{"compound": "gaseous IrH(PF3)4", "system": "name: hydridotetrakis(trifluorophosphine)iridium", "method": "ωB97M-V//ωB97X-D3(BJ)", "P 3p share of the extra electron's orbital in the relaxed anion [%]": 51, "F 2p share of the extra electron's orbital in the relaxed anion [%]": 23, "P 3s share of the extra electron's orbital in the relaxed anion [%]": 10, "Ir 5d share of the extra electron's orbital in the relaxed anion [%]": 5, "H 1s share of the extra electron's orbital in the relaxed anion [%]": 5, "share of the extra electron's orbital in the relaxed anion that lies outside the free atoms' occupied shells [%]": 5}
{"compound": "D022 NbPd3", "space_group": "I4/mmm, No. 139", "system": "J ⟂ [010] within the (100) surface plane, single crystal, Fuchs-Sondheimer-type diffuse surfaces with p = 0", "method": "r2SCAN + a Boltzmann size-effect model", "remark": "not checked against measurements; its bulk resistivity comes from a calculation that missed its lab check", "thin-film resistivity at 295 K (5 nm thick) [μΩ cm]": 43.3, "thin-film resistivity at 295 K (10 nm thick) [μΩ cm]": 31.9, "thin-film resistivity at 295 K (20 nm thick) [μΩ cm]": 25.6}
{"compound": "underdense amorphous InGaZnO4 of density 4.75 g/cm³", "system": "O atom (bonded to 2 Ga and 1 Zn at 1.82 to 1.94 Å) (the lower in coupling of 2 such), pristine, quenched model 6", "method": "HSE06 on r2SCAN geometries", "remark": "such values missed their lab check; a learned potential made the glass", "quadrupole coupling C_Q of ¹⁷O [MHz]": 5.45}
{"compound": "H-capped Si(111) with H bonded 1:1 to the top-layer Si atoms", "system": "O atom (in OH; bonded to H, and to Si of the surface; one of 2 alike) of reacted H2O2 (split into 2 × OH (on Si)), surface coverage 0.87 nm⁻²", "method": "HSE06 ΔSCF on r2SCAN+rVV10 geometries", "remark": "not checked against measurements; other products may be lower", "core-level O 1s binding-energy shift (relative to O bonded to H and O in gaseous H2O2) [eV]": -4.33}
{"compound": "Sm-substituted polar orthorhombic HfO2 with Sm on 12.5% of cation sites and 3.12% of the O sites vacant to compensate it", "system": "zero external stress, one Hf28Sm4O62 SQS supercell, one domain, index 1 for the long axis and 3 for the polar axis, pointing along P relative to fluorite", "method": "HSE06", "remark": "not checked against measurements", "elastic constant C11 [GPa]": 310, "elastic constant C22 [GPa]": 377, "elastic constant C33 [GPa]": 380, "elastic constant C23 [GPa]": 129, "elastic constant C13 [GPa]": 99, "elastic constant C12 [GPa]": 131}
{"compound": "monoclinic HfO2", "space_group": "P21/c", "system": "La on Hf's site next to a vacancy of O, on the O site with 3 Hf neighbours at a mean 2.08 Å, net spin 1 μB at charge 0 and 0 μB at charge -1", "method": "r2SCAN", "remark": "such values missed their lab check", "relaxation energy (charge 0, from the geometry of charge -1) [eV]": 0.89, "Huang Rhys factor (charge 0, from the geometry of charge -1)": 26, "effective phonon energy (charge 0, along the 0/-1 configuration coordinate) [meV]": 27, "relaxation energy (charge -1, from the geometry of charge 0) [eV]": 0.82, "Huang Rhys factor (charge -1, from the geometry of charge 0)": 25, "effective phonon energy (charge -1, along the 0/-1 configuration coordinate) [meV]": 25}
{"compound": "Cu self-diffusion along the Σ3 (112)[1-10] symmetric tilt grain boundary in fcc Cu", "method": "r2SCAN", "remark": "this method missed its lab check", "activation energy including any defect formation (along [1-10]) [eV]": 1.16, "activation energy including any defect formation (along [11-1]) [eV]": 1.46, "activation energy in the easiest direction minus the bulk's [eV]": -0.80}
{"compound": "V_O in amorphous In-Ga-Zn-O (In:Ga:Zn = 1:2:1 at. ratio)", "system": "number of atoms: 171, sample index: 5, Fermi level: CBM, reference: ½O2", "method": "HISS", "remark": "a learned potential made the glass; not checked against measurements; corrected for the glass's own relaxation", "lowest formation energy plus long-range migration barrier (charge +2) [eV]": 5.56}
{"compound": "non-crystalline In–Ga–Zn oxide with [In]:[Ga]:[Zn] = 3:1:1", "system": "O atom (bonded to 1 In, 1 Ga and 2 Zn; 2.91 Å from the defect) at an O vacancy holding one H (charge +1; as H on metal; the missing O was bonded to 3 In and 1 Ga; nearest metals Ga at 1.7 Å, In at 2.3 Å, In at 2.6 Å, In at 2.7 Å and In at 3.3 Å)", "method": "LAK on r2SCAN geometries", "remark": "such values missed their lab check; a learned potential made the glass; the sign means little, as η is near 1", "quadrupole coupling C_Q of ¹⁷O [MHz]": -1.95}
{"compound": "biaxially strained H-covered Ge(001)-(2×1), ε = −1.5%", "system": "reaction H* + H* → H2(g) (recombinative desorption) at the two atoms of one dimer (Ge-H and Ge-H), 2.48 nm² simulation cell", "method": "HSE06-D3(BJ)//r2SCAN+rVV10 with a ωB97M-V cluster correction", "remark": "r2SCAN+rVV10 missed its lab check on barriers", "activation barrier [eV]": 2.57, "reverse barrier (from the adsorbed products) [eV]": 1.17}
{"compound": "Ru", "space_group": "P6_3/mmc, No. 194", "system": "W substituting for Ru at the I1 intrinsic stacking fault on (0001)", "method": "r2SCAN", "remark": "this method missed its lab check; the reference site may not be converged", "change in the fault energy per 1% of sites (estimated for a dilute random solution) [mJ/m²]": -3.4}
{"compound": "gaseous Ru(C2H4)(CO)3", "system": "name: tricarbonyl(ethylene)ruthenium", "method": "ωB97M-V//ωB97X-D3(BJ)", "remark": "not checked against measurements", "vertical ionization energy [eV]": 7.98, "vertical electron affinity [eV]": 0.77, "adiabatic electron affinity [eV]": 1.54, "anion vertical detachment energy [eV]": 2.12}